{"compound": "magnesium at the Σ5 [001](210) symmetrical tilt grain boundary in fcc aluminum", "system": "substituting for Al, 2.8 solute atoms per nm²", "method": "r²SCAN", "d_min(Mg-Al) [Å]": 3.00, "Δδ_n (normal expansion, relative to clean GB) [Å]": 0.19}